First-principles data

At the DFT (PBEsol) level, MgGaAlSeS2Te (P1) shows an energy of formation of -0.85 eV/atom. According to DFT (PBEsol), Mn2Al2SiGe (Imma) has an energy of formation of -0.30 eV/atom. At the SevenNet-0 (machine-learned potential) level, the Pt-In compound Pt8In (No. 139) shows an energy of formation of -0.13 eV/atom. According to DFT (PBEsol), the Co-Ga-In compound Co3GaIn3 (No. 166) has an energy of formation of 0.00 eV/atom. According to PBEsol+D3, Bi2Sb4SeTe8 (Cm) (remark: doubtful: it includes the strain energy of another functional's geometry) has an energy of formation of -0.16 eV/atom. At the hybrid DFT (HSE06) level, WN (Pm-3m) (remark: doubtful: it includes the strain energy of another functional's geometry) shows an energy of formation of -0.36 eV/atom. When WN (δ, WC-type, P-6m2) is measured, the formation enthalpy is -24.5 kJ/mol, or -0.127 eV/atom (298 K). According to DFT (PBEsol), yttrium palladium germanide (YPdGe2) (No. 11) (remark: doubtful: it relaxed to a cell whose proportions differ from the given one's by over 8%) has an energy of formation of -0.79 eV/atom. At the DFT (r2SCAN) level, strontium hafnium antimonide (SrHfSb2) (No. 166) shows an energy of formation of -0.92 eV/atom. According to DFT (PBEsol), chalcopyrite AlAgSe2 (No. 122) has an energy of formation of -0.57 eV/atom. According to DFT (r2SCAN), TiSbP3 (No. 6) has an energy of formation of -0.24 eV/atom. At the DFT-LDA level, lanthanum silver silicide (La2AgSi3) (No. 187) (remark: doubtful: it includes the strain energy of another functional's geometry) shows an energy of formation of -0.62 eV/atom. According to DFT (PBEsol), vanadium niobium oxide (VNbO4) (No. 15) has an energy of formation of -2.51 eV/atom. According to optB88-vdW, Li8Ca2As3P (No. 6) (remark: doubtful: it includes the strain energy of another functional's geometry) has an energy of formation of -0.94 eV/atom. At the hybrid DFT (HSE06) level, magnesium zinc oxide (Mg2Zn5O7) (No. 71) (remark: doubtful: it includes the strain energy of another functional's geometry) shows an energy of formation of -1.83 eV/atom. At the rev-vdW-DF2 level, the Hf-Ti-Ag compound HfTiAg2 (No. 99) (remark: doubtful: it includes the strain energy of another functional's geometry) shows an energy of formation of -0.11 eV/atom. At the r²SCAN+rVV10 level, Gd2Co7-type Ni7La2 (remark: doubtful: it includes the strain energy of another functional's geometry) shows an energy of formation of -0.26 eV/atom. Experiment gives Ni7La2 (P63/mmc) a formation enthalpy of -216 kJ/mol. At the PET-MAD-S 1.6+D3(BJ) (machine-learned potential) level, In3PAs2 (No. 119) shows an energy of formation of -0.36 eV/atom. At the DFT-LDA level, Zn2SiO4 (No. 164) (remark: doubtful: it includes the strain energy of another functional's geometry) shows an energy of formation of -2.17 eV/atom. In experiments on Zn2SiO4 (R-3), the formation enthalpy is -1636.7 kJ/mol (298 K). At the MACE-MPA-0 (machine-learned potential) level, InGa4As2Sb3 (I-4m2) shows an energy of formation of -0.19 eV/atom. According to r²SCAN+D3(BJ), AuPO4 (C2/c) has an energy of formation of -1.47 eV/atom. At the hybrid DFT (HSE06) level, scandium silver sulfide (Sc5AgS8) (No. 216) shows an energy of formation of -1.91 eV/atom. According to r²SCAN-L, tantalum gallium aluminum carbide (Ta4GaAlC2) (No. 187) (remark: doubtful: it includes the strain energy of another functional's geometry) has an energy of formation of -0.55 eV/atom. At the r²SCAN+SOC level, the La-Rh-Ag-In compound La3RhAg2In3 (No. 189) (remark: doubtful: it includes the strain energy of another functional's geometry) shows an energy of formation of -0.60 eV/atom. According to DFT (PBEsol), HgZn3Cd2S5Te (No. 1) has an energy of formation of -0.58 eV/atom.